We ran r2SCAN+rVV10 with HSE06 band edges on Pnma Sn2S3(001) on Pnma GaO2H(100) and found that its VBO (film relative to the substrate) is 2.91 eV and its CBO (film relative to the substrate) is -1.39 eV. We ran r2SCAN+rVV10 on a Bi(01-12)/RbI(100) stack and found that its shortest interfacial contact distance is 3.72 Å and its interface dipole potential is 0.403 eV. When the interface of In0.8125Al0.125Ga0.0625Sb with InAlSb (75% In), pseudomorphic on In0.75Al0.25Sb(001) is calculated with HSE06 with spin–orbit coupling, the CBO (second layer relative to the first layer) is 0.165 eV, the VBO (first layer relative to the second layer) is 0.0662 eV, the calculated energy gap of the first layer is 0.298 eV and the calculated energy gap of the second layer is 0.529 eV. We ran r2SCAN meta-GGA on ZnSc3N2 [P63/mmc, hexagonal] and found that its D_calc is 4.42 g/cm3, its energy relative to competing phases is 97 meV/atom, its cohesion energy is 5.35 eV/atom and its density of states at the Fermi energy is 0.50 per eV per atom. When a PtSe2(0001)/LaNi2(111) stack is calculated with r2SCAN+rVV10, the work of separation per unit area is 2.17 J m-2, the shortest interfacial contact distance is 2.23 Å and the contact potential across the interface is 1.75 eV. When KF(100)/RbCl(100) is calculated with r2SCAN+rVV10 with HSE06 band edges, the VBO (film relative to the substrate) is -0.864 eV and the CBO (film relative to the substrate) is 1.24 eV. When a Na(110)/Pb2O3(10-1) stack is calculated with r2SCAN+rVV10 (remark: this method failed a lab check: work of separation), the work of separation per unit area is 2.09 J m-2. When SrMg2Bi2(0001)/Ge(111) is calculated with r2SCAN+rVV10 with HSE06 band edges, the VBO (film relative to the substrate) is 0.298 eV and the CBO (film relative to the substrate) is 0.192 eV. When an YCu5(0001)/LuRh2(111) stack is calculated with r2SCAN+rVV10, the work of separation per unit area is 4.23 J m-2, the shortest interfacial contact distance is 2.56 Å and the contact potential across the interface is -1.20 eV. We ran r2SCAN+rVV10 on Pna21 MgGeN2(010) on I-4 Cu2ZnSnS4(100) and found that its work of separation per unit area is 1.14 J m-2, its shortest interfacial contact distance is 1.70 Å and its interface dipole potential is -0.859 eV. We ran r2SCAN+rVV10 on a LaS(100)/ThP(100) stack and found that its work of separation per unit area is 2.03 J m-2, its shortest interfacial contact distance is 2.92 Å and its contact potential across the interface is -0.850 eV. When the interface between Pd(001) and baddeleyite-structured HfO2(111) is calculated with r2SCAN+rVV10 (remark: this method failed a lab check: a work of adhesion's change between two substrates), the interface separation energy is 1.33 J m-2, the min(W_sep, 2γ_metal) is 1.33 J m-2 and the contact angle θ is 112 °.